DFT results

| formula | symmetry | method | remark | result |
|---|---|---|---|---|
| GaAlPSb | P222$_1$, orthorhombic | PBEsol+D3(BJ)+SOC | doubtful: the gap is so narrow that the bands may be inverted | CBM effective mass 0.12 m_e |
| Sr$_3$Lu$_2$O$_5$Te | P4/mmm, tetragonal | PBEsol | - | imaginary part of the refractive index at 193 nm 1.452 |